Calculated properties

r2SCAN meta-GGA predicts that LaAg7Al5 (Imm2) has a plasma frequency of 3.79 eV, a Fermi velocity v_F (rms) of 5.47 ×10⁵ m/s, a ρλ of 20.7 ×10⁻¹⁶ Ω m², a minimum plasma frequency of 3.62 eV, a largest intraband plasma frequency of 4.05 eV and a ρλ product along the best axis of 19.2 ×10⁻¹⁶ Ω m².

r2SCAN meta-GGA gives tetragonal LaPd2Pt (P4/mmm, tetragonal) a plasma frequency of 4.66 eV, a Fermi velocity v_F (rms) of 7.96 ×10⁵ m/s, a ρλ of 18.6 ×10⁻¹⁶ Ω m², a minimum plasma frequency of 4.44 eV, a largest intraband plasma frequency of 5.08 eV and a ρλ product along the best axis of 16.1 ×10⁻¹⁶ Ω m².

r2SCAN meta-GGA gives tetragonal Sr2RhAg3Sn4 (P-4m2, tetragonal) a plasma frequency of 4.88 eV, a Fermi velocity v_F (rms) of 6.89 ×10⁵ m/s, a ρλ of 15.1 ×10⁻¹⁶ Ω m², a minimum plasma frequency of 2.05 eV, a largest intraband plasma frequency of 5.80 eV and a ρλ product along the best axis of 10.9 ×10⁻¹⁶ Ω m².

r2SCAN meta-GGA predicts that trigonal NaYCu2Sb2 (P-3m1, trigonal) has a plasma frequency of 2.34 eV, a Fermi velocity v_F (rms) of 5.92 ×10⁵ m/s, a ρλ of 57.8 ×10⁻¹⁶ Ω m², a minimum plasma frequency of 1.13 eV, a largest intraband plasma frequency of 2.75 eV and a ρλ product along the best axis of 44.1 ×10⁻¹⁶ Ω m².

r2SCAN meta-GGA predicts that ZrWRh6 (P4/mmm) has a plasma frequency of 5.49 eV, a Fermi velocity v_F (rms) of 5.79 ×10⁵ m/s, a ρλ of 9.99 ×10⁻¹⁶ Ω m², a minimum plasma frequency of 5.40 eV, a largest intraband plasma frequency of 5.65 eV and a ρλ product along the best axis of 9.82 ×10⁻¹⁶ Ω m².

r2SCAN meta-GGA gives Fe5CoIr6 (C2/m) a plasma frequency of 4.54 eV, a Fermi velocity v_F (rms) of 4.30 ×10⁵ m/s, a ρλ of 11.1 ×10⁻¹⁶ Ω m², a minimum plasma frequency of 4.14 eV, a largest intraband plasma frequency of 5.21 eV and a ρλ product along the best axis of 8.70 ×10⁻¹⁶ Ω m².

r2SCAN+rVV10 gives tetragonal Ba2Pt3AgSb4 (P-4m2, tetragonal) a plasma frequency of 3.86 eV, a Fermi velocity v_F (rms) of 5.20 ×10⁵ m/s, a ρλ of 20.2 ×10⁻¹⁶ Ω m², a minimum plasma frequency of 2.64 eV, a largest intraband plasma frequency of 4.34 eV and a ρλ product along the best axis of 16.1 ×10⁻¹⁶ Ω m².

r2SCAN meta-GGA gives orthorhombic Hf2Pd3Pt3 (Pmmm, orthorhombic) a plasma frequency of 2.41 eV, a Fermi velocity v_F (rms) of 6.29 ×10⁵ m/s, a ρλ of 61.0 ×10⁻¹⁶ Ω m², a minimum plasma frequency of 2.31 eV, a largest intraband plasma frequency of 2.51 eV and a ρλ product along the best axis of 58.3 ×10⁻¹⁶ Ω m².

r2SCAN meta-GGA predicts that Ag4SbS5 (I4/m) has a plasma frequency of 3.39 eV, a Fermi velocity v_F (rms) of 4.25 ×10⁵ m/s, a ρλ of 19.7 ×10⁻¹⁶ Ω m², a minimum plasma frequency of 2.35 eV, a largest intraband plasma frequency of 4.84 eV and a ρλ product along the best axis of 10.6 ×10⁻¹⁶ Ω m².

r2SCAN meta-GGA gives rhombohedral Na4MnPu3S8 (R-3m, rhombohedral) a plasma frequency of 0.32 eV, a Fermi velocity v_F (rms) of 0.41 ×10⁵ m/s, a ρλ of 274 ×10⁻¹⁶ Ω m², a minimum plasma frequency of 0.04 eV, a largest intraband plasma frequency of 0.40 eV and a ρλ product along the best axis of 189 ×10⁻¹⁶ Ω m².

r2SCAN meta-GGA gives hexagonal LaPdCu (P-6m2, hexagonal) a plasma frequency of 4.06 eV, a Fermi velocity v_F (rms) of 4.89 ×10⁵ m/s, a ρλ of 15.9 ×10⁻¹⁶ Ω m², a minimum plasma frequency of 3.43 eV, a largest intraband plasma frequency of 4.34 eV and a ρλ product along the best axis of 13.9 ×10⁻¹⁶ Ω m².

r2SCAN meta-GGA gives orthorhombic ScPt2Ge (Cmcm, orthorhombic) a plasma frequency of 3.76 eV, a Fermi velocity v_F (rms) of 5.66 ×10⁵ m/s, a ρλ of 20.9 ×10⁻¹⁶ Ω m², a minimum plasma frequency of 2.30 eV, a largest intraband plasma frequency of 5.08 eV and a ρλ product along the best axis of 12.2 ×10⁻¹⁶ Ω m².

r2SCAN meta-GGA gives tetragonal CuGaAl (P4_2/mmc, tetragonal) a plasma frequency of 8.22 eV, a Fermi velocity v_F (rms) of 12.2 ×10⁵ m/s, a ρλ of 9.31 ×10⁻¹⁶ Ω m², a minimum plasma frequency of 7.97 eV, a largest intraband plasma frequency of 8.35 eV and a ρλ product along the best axis of 9.00 ×10⁻¹⁶ Ω m².

r2SCAN meta-GGA predicts that monoclinic CaPtAuSb2 (P2_1/m, monoclinic) has a plasma frequency of 3.46 eV, a Fermi velocity v_F (rms) of 6.58 ×10⁵ m/s, a ρλ of 28.8 ×10⁻¹⁶ Ω m², a minimum plasma frequency of 2.50 eV, a largest intraband plasma frequency of 4.46 eV and a ρλ product along the best axis of 18.4 ×10⁻¹⁶ Ω m².

r2SCAN meta-GGA gives cubic Ti4Sb3 (I-43d, cubic) a plasma frequency of 2.37 eV, a Fermi velocity v_F (rms) of 2.22 ×10⁵ m/s and a ρλ of 20.3 ×10⁻¹⁶ Ω m².

r2SCAN meta-GGA gives hexagonal YbPt2B (P6_222, hexagonal) a plasma frequency of 1.39 eV, a Fermi velocity v_F (rms) of 0.81 ×10⁵ m/s, a ρλ of 29.5 ×10⁻¹⁶ Ω m², a minimum plasma frequency of 1.34 eV, a largest intraband plasma frequency of 1.50 eV and a ρλ product along the best axis of 28.6 ×10⁻¹⁶ Ω m².